r2SCAN + SOC gives RbTl4F5 [I4/m] a r2SCAN gap with SOC of 2.92 eV.